Simulation summary

ωB97M-V/SMD//B3LYP-D4 with no outer waters run on [Hf(C₄H₃O₆)(OH)₂(H₂O)]⁻ in aqueous solution, distorted octahedral, singlet, ligand bound by 1 alcohol O and 2 carboxyl O, protonated at alcohol O; ligand, in any protonation state: L-tartrate finished: Wiberg bond order from Hf to the ligand's alcohol O = 0.72, WBI_min(Hf–O_carboxyl) = 0.39, WBI_max for Hf–O(carboxyl) = 0.41, lowest Wiberg index between hafnium and a hydroxo ligand = 0.84, greatest Wiberg bond index from Hf to a hydroxido ligand = 0.86, Hf–O(H2O) WBI = 0.35